Calculated properties

Calculations on a bilayer of α-In2Se3-type In2S3 (fourfold side down) sliding from AbBcA BcCaB to AbBcA CaAbC stacking (sites lettered from the bottom, anions in capitals) with optB86b-vdW (remark: not checked against measurements; a layer's own planes slip at some shifts, so it may keep its form only by symmetry) yield an a (fixed at the monolayer value) of 3.882 angstrom. Calculations on an O atom (bonded to 2 Ga and 1 Zn; 3.67 Å from the defect) at interstitial H (charge -1; as H on metal; nearest metals Zn at 1.7 Å, Ga at 1.8 Å, Zn at 2.7 Å, Ga at 2.9 Å and Zn at 3.0 Å) in amorphous InGaZnO4 with r2SCAN meta-GGA (remark: not checked against measurements; a learned potential made the glass; usually not the lowest form at this charge; without the cell's charged background, about 0.2 eV higher per unit of positive charge; with the core hole its sign may differ) yield an O 1s BE shift (initial state only) vs. mean O BE of the defect-free film of -0.32 eV and an initial-state O 1s core-level binding energy shift relative to the same atom in the defect-free structure of -0.31 eV. With r2SCAN-D4/SMD//B3LYP-D4, we obtain for the Si-Si bond-breaking attack of OH⁻(aq) on the Si(OH)3-SiH3 cluster model of silicon (1 M etchant, 6 more waters treated explicitly, associative channel) (remark: this method missed its lab check; the change with temperature is unreliable) a base-10 logarithm of the per-bond Eyring rate in s⁻¹ at 80 °C and an etchant concentration of 1 mol L⁻¹ of 4.2. Calculations on the surface step NH3* + O* → NH2* + OH* on an Ru(0001) slab carrying 5.9 preadsorbed O atoms per nm² (A = 1.02 nm²) with optB88-vdW//rev-vdW-DF2 (remark: not checked against measurements) yield a ΔE of reaction with adsorbates at infinite separation of 0.91 eV. Calculations on a C interstitial (C_i) in wurtzite AlN (charge 0, spin 1, about Cs symmetry, nucleus: Al with 4 N at 1.87 to 1.90 Å, 4.59 Å from the atom with the most spin, mean of 2 alike) with HSE06 hybrid DFT (remark: the ground state is unsure) yield a ²⁷Al nuclear quadrupole coupling constant (NQCC) of 2.42 MHz, a quadrupole asymmetry parameter of 0.68, a N↑ − N↓ in the atom's Voronoi cell of 0.004 electrons, a PAW-sphere s spin population of the atom of 0.001 electrons and a l = 1 component of the spin population in the atom's PAW sphere of 0.002 electrons. With HISS, we obtain for an O vacancy near the interface of monoclinic HfO2(001) on amorphous SiO2 (0.8 Å into the monoclinic HfO2 from interface 2, at a site bonded to 2 Hf) (remark: one site in one model; shallow levels aren't counted) a favoured charge state with the Fermi level at the valence band edge of monoclinic HfO2 of 2 e and a lowest-formation-energy charge state for EF at the conduction band edge of m-HfO2 of -1 e. With a mean-field microkinetic model on rev-vdW-DF2 (worse than guessing on published processes), we obtain for the NbSi2 film grown by thermal ALD from sequential NbBr5 and Si2H6 exposures, in that order, on Si-terminated NbSi2(10-12) (doses: 10 Pa for 2 s then 100 Pa for 10 s, with 5 s purges) (remark: this model missed its lab check; some by-products' volatility is assumed; saturation is unsure, as dense layers rebuild the surface; no growth of NbSi2; that may be false, as this functional puts deposition too far uphill) a net per-cycle Nb growth at 100 °C of 0.00 atoms/nm² and a net per-cycle Si growth at 100 °C of 0.00 atoms/nm². Calculations on CH3OH* dissociation to CH3O* + H* on F/Mo(110) with 10.7 F atoms/nm² (A = 1.12 nm²) with harmonic transition-state theory on r2SCAN+rVV10//rev-vdW-DF2 (remark: the same calculation in rev-vdW-DF2 missed its lab check on clean surfaces' barriers; the layer has a lower arrangement that the search missed; the barrier may be too high, as the path starts above the reactants' lowest state; counts from the reactant's rearranged layer; the top may be too high, as its layer is in a higher form than the reactant's; any barrier to entering the layer is left out) yield a base-10 logarithm of the reaction probability per incident gas molecule at 300 °C, if not blocked by the layer of 0.0. Calculations on an O atom (bonded to 3 In and 1 Ga; 3.13 Å from the defect) at an O vacancy (charge 0; the missing O was bonded to 3 In and 1 Zn; nearest metals In at 1.7 Å, In at 1.8 Å, In at 2.7 Å, Zn at 2.7 Å and In at 3.6 Å) in amorphous 5:1:3 indium-gallium-zinc oxide with HSE06 on r2SCAN geometries (remark: such values missed their lab check; a learned potential made the glass; the sign means little, as η is near 1) yield an electric quadrupole coupling constant C_Q of the O-17 nucleus of 2.66 MHz. Calculations on the reaction O-[C3H9Si]* + Ta(NtBu)(NMe2)3 → O-Ta(NtBu)(NMe2)2* + [C3H9Si]NMe2 (Ta(NtBu)(NMe2)3 = (tert-butylimido)tris(dimethylamido)tantalum) at a full inhibitor layer of (dimethylamino)trimethylsilane (bound by SiMe3(NMe2) + H* → SiC3H9* + C2H7N; 0.7 per nm²) on amorphous SiO2 with a methylated surface, used as a model of SiOCH, having 2.8 Si-CH3 and 1.4 OH per square nanometer (in-plane cell area 1.45 nm², pressure of the gas 10 Pa) with transition-state theory on HSE06-D3(BJ)//r2SCAN+rVV10 (remark: not checked against measurements; from a constrained structure, not a true saddle; one patch of a glass that a learned potential made; the slab may have a lower form; with estimated vibrations) yield a log10 of the site-normalised net rate (s⁻¹) at 150 °C, parallel reactions not considered of -15.4, a log10 of the site-normalised net rate (s⁻¹) at 250 °C, parallel reactions not considered of -13.1 and a log10 of the site-normalised net rate (s⁻¹) at 350 °C, parallel reactions not considered of -11.5. Calculations on zinc blende AlN doped with 16.7% Er on the cation sites (zero pressure, one Al40Er8N48 SQS) with HSE06 on r2SCAN+rVV10 geometries (remark: not checked against measurements; 4f levels left out) yield a valence-band-edge shift from the wurtzite phase, referenced to the anions of -0.04 eV and a conduction band minimum relative to that of the wurtzite phase, anion-aligned of -0.68 eV. Calculations on the gas-phase dissociative electron attachment e⁻ + Me-amd → CH3NCNCH3⁻ + CH3 (parent molecule: the neutral radical of the N,N'-dimethylacetamidinato ligand) with r2SCAN-D4//ωB97X-D3(BJ) (remark: not checked against measurements) yield a 0 K thermochemical limit for the reaction of 1.47 eV. Calculations on the etch step (*N)2(*NH)SiCl + HCl(g) → (*N)2SiCl2···*NH2 (HCl adding across the Si-N back bond (to *NH)) on β-Si3N4(0001) with Cl and NH coverages of 6.0 and 6.0 nm⁻² (in-plane cell area of 1.50 nm²) with r2SCAN+rVV10 (remark: one edge is a state of the slab's back) yield a slab valence band maximum (VBM) including surface states, relative to vacuum, before reaction of -6.42 eV and a pre-reaction lowest unoccupied energy level of the slab with respect to vacuum of -1.85 eV. With r2SCAN on HSE06 geometries, we obtain for S incorporated on the O sublattice (S_O) in bixbyite In2O3 (Ia-3) (charge +3, spin 1/2, about C1 symmetry, nucleus: In with 5 O at 2.07 to 2.25 Å and 1 S at 2.63 Å, 2.63 Å from the atom with the most spin) (remark: this charge is never the stable one; the isotropic part lacks core polarization) an isotropic hyperfine coupling constant a_iso for ¹¹⁵In of -83.2 MHz and a ¹¹⁵In anisotropic HF coupling A_aniso (A∥ = A_iso + 2A_aniso) of 2.17 MHz. With HSE06 hybrid DFT, we obtain for an O vacancy in amorphous In-Ga-Zn oxide (In:Ga:Zn = 1:1:2) (mean over sites) (remark: a learned potential made the glass; probably too shallow; leaves out levels buried in the valence band, so may be too shallow; some of its traps are shallow in r2SCAN, and may ionise in a larger cell) a filled Kohn-Sham defect level relative to the conduction band minimum, charge 0 of -1.49 eV. With LDA on r2SCAN geometries, we obtain for the coherent twin boundary on (111) in Ge (Fd-3m) (with 2×10²⁰ free holes per cm³) (remark: not checked against measurements) a planar fault energy of 31.4 mJ/m². Calculations on a N monovacancy next to O incorporated on the N sublattice (V_N–O_N) in c-BN (charge 0, atom: N with 4 B at 1.51 to 1.56 Å, 4.7 Å from the defect) with r2SCAN ΔSCF (remark: such values missed their lab check) yield a N 1s core-electron binding energy shift (ΔCEBE) relative to the pristine lattice of -0.46 eV, an initial-state N 1s binding-energy shift with respect to the pristine crystal of -0.48 eV and a core-hole screening component of the nitrogen 1s XPS chemical shift vs. the defect-free crystal of 0.02 eV. Calculations on the initial uptake of tetrakis(dimethylamido)hafnium after the inhibitor aniline (100 Pa; a layer with a one-molecule gap in each cell wherever it stays) on clean W(110) vs. amorphous InGaZnO4 with 6.9 OH/nm² (precursor supplied at 10 Pa) with transition-state theory on optB88-vdW//r2SCAN+rVV10 (no better than guessing on published processes) (remark: r2SCAN+rVV10 missed its lab check on sticking probabilities; first steps on ideal surfaces, not a film's selectivity; one patch of a glass that a learned potential made; the slab has a lower form; this approach missed its lab check on selectivity; uptake on InGaZnO4 may be too low; uptake on W(110) may be too high) yield a log10 of the relative uptake rate on W(110) versus InGaZnO4 at 150 °C of 7.6 and a log10 of the relative uptake rate on W(110) versus InGaZnO4 at 250 °C of 8.1. Calculations on the gas-phase reaction Al(CH3CH(CH3)O)(CH3)2 → Al(CH3)3 + CH3CHO with transition-state theory on CCSD(T)//PBE0-D3(BJ) with Lindemann falloff (remark: the same calculation in ωB97M-V missed its lab check on main-group rates; the saddle lies below the separated products) yield a log10 of the first-order rate constant in s⁻¹ at 300 °C under 100 Pa of N2 of -2.5. With r2SCAN-D4//ωB97X-D3(BJ), we obtain for the gas-phase reaction e + CdCl → Cd⁺ + Cl + 2e (remark: not checked against measurements) a 0 K thermochemical limit for the reaction of 10.98 eV. With r2SCAN meta-GGA, we obtain for a Ni interstitial (Ni_i) in baddeleyite-type HfO2 (defect charge of 0) (remark: such values missed their lab check, which had only other elements; the frozen core may make Hf's shifts 10 to 20% too large) an initial-state Hf 4f core-level binding-energy shift relative to the perfect crystal (single atom 2.6 Å from the defect center, lower value of the 2 inequivalent sites at that distance) of -0.21 eV, an initial-state ΔEB(Hf 4f) w.r.t. perfect crystal (one atom at r = 2.6 Å from defect center, higher-valued of 2 site types at this r) of -0.03 eV, an initial-state ΔBE(Hf 4f) w.r.t. perfect crystal (one atom at r = 2.7 Å from defect center, 3rd highest value of 3 site types at this r) of -0.14 eV, an initial-state ΔEB(Hf 4f) w.r.t. perfect crystal (one atom at r = 2.7 Å from defect center, 2nd highest value of 3 site types at this r) of -0.07 eV, a Hf 4f binding energy shift from the defect-free crystal in the initial-state approximation, for one atom 2.7 Å from the defect centre (highest value of 3 site types at this distance) of 0.01 eV and an initial-state Hf 4f core-level shift ΔEB with respect to the perfect crystal for the atom at 3.0 Å from the defect centre of 0.16 eV. Calculations on an isolated neutral Y–La atom pair (lowest state found, head-on (180° c.m. scattering), c.m. energies) with scalar-relativistic MP2 (remark: not checked against measurements) yield a r_min at 1 eV of 2.108 angstrom, a r_min at 3 eV of 2.009 angstrom, a r_min at 10 eV of 1.815 angstrom, a r_min at 30 eV of 1.563 angstrom, a r_min at 100 eV of 1.257 angstrom and a r_min at 300 eV of 0.972 angstrom. With r2SCAN+rVV10, we obtain for an isolated slab of 13 cation layers cleaved from bulk α-Al2O3 (corundum, R-3c) along the (10-10) plane (Miller indices referred to a 4.8 × 4.8 × 13.0 Å cell, clean surface) (remark: not checked against measurements) an effective coordination number (ECoN) of cation layer 7, counted from the surface (average of the two surfaces) of 5.8. Calculations on an overlayer of NH on Si-terminated TaSi2(10-12) (A = 1.53 nm²) with RPBE//rev-vdW-DF2 (remark: not checked against measurements; the surface itself rearranges) yield an average formation energy per adsorbate at a coverage of 17.7 nm⁻², relative to gas-phase NH3 and H2 of 0.30 eV. With transition-state theory on r2SCAN+rVV10, we obtain for MoO2Cl2 adsorbed on a full inhibitor layer of ethanol (bound by EtOH → C2H5O* + ½ H2; 6.7 per nm²), less one molecule per cell, on pristine TiN(100) (supercell area of 1.78 nm²) (remark: not checked against measurements; with estimated vibrations) a kB T² d ln k_des/dT for molecular desorption at 400 °C of 4.00 eV, a lg(A/s⁻¹) for desorption of the undissociated molecule, T = 400 °C of 19.1, a log10 of the rate constant for non-dissociative desorption in s⁻¹ at 250 °C of -19.5, a log10 of the rate constant for non-dissociative desorption in s⁻¹ at 400 °C of -10.9 and a log10 of the rate constant for non-dissociative desorption in s⁻¹ at 550 °C of -5.4. Calculations on the reaction Si2H6(g) → SiH3* + SiH3* (dissociative adsorption) at neighbouring atoms of two dimers in one row (bare Ge and bare Ge) on H/Si(001)-(2×1), H-covered everywhere but the reaction site (surface supercell of 2.36 nm²) with r2SCAN+rVV10 (remark: not checked against measurements) yield an adsorption energy before reaction (negative if bound) of -0.43 eV and a reaction energy from separated reactants to product of -2.41 eV. Calculations on Pca2₁ ZrO2 with 6.25% Dy on cation sites, compensated by vacancies on 1.56% of O sites (zero pressure, one Zr30Dy2O63 SQS) with DFT-LDA (remark: not checked against measurements) yield a mean optical dielectric constant of 5.41. Calculations on Si migration by the vacancy mechanism in TaN (P-6m2) (on N's site, paired with a vacancy of N) with PBEsol on r2SCAN geometries (remark: not checked against measurements; may not be converged with the cell's size) yield a binding energy of the solute–vacancy pair (positive values mean binding) of 0.49 eV. With ωB97M-V without VV10//ωB97X-D3(BJ), we obtain for gaseous iPrCpH (name: 1-isopropylcyclopentadiene) a μ of 0.73 D and a mean electronic polarisability at zero frequency of 14.2 Å3. With ωB97M(2)//PBE0-D3(BJ), we obtain for the gas-phase reaction AlHMe2 → AlMe + CH4 (remark: not checked against measurements) a single-step barrier height in enthalpy at 298 K of 319.0 kJ/mol. Calculations on the aqueous equilibrium [La(H2O)9]³⁺ + SO4²⁻ ⇌ [La(SO4)(H2O)7]⁺ + 2 H2O (ligand, in any protonation state: sulfate) with r2SCAN-D4/SMD//B3LYP-D4 with no outer waters (remark: the same calculation in ωB97M-V/SMD missed its lab check; the method's mean absolute error on like measurements is 8.8 log units) yield a log10 of the stability constant at 25 °C of 11.3. Calculations on a regular O atom near the interface of amorphous Al2O3 on bixbyite In2O3(001) (0.1 Å into the amorphous Al2O3 from interface 1, total charge +1, reaction: O-H → H on another O, sought towards the channel's middle) with r2SCAN meta-GGA (remark: one path at one site in one model; only H's modes are counted, with one too many at the saddle; not checked against measurements) yield a forward-barrier shift from zero-point motion with hydrogen of -0.066 eV, a zero-point correction to the forward migration or reaction barrier for ²H of -0.047 eV, a zero-point vibrational energy correction to the reverse activation barrier, ordinary hydrogen (¹H) of -0.071 eV, a ZPE correction to the reverse activation energy (D) of -0.050 eV, a zero-point vibrational energy (ZPVE) correction to the energy of reaction, with H of 0.005 eV and a zero-point energy correction to the reaction energy, with deuterium of 0.003 eV.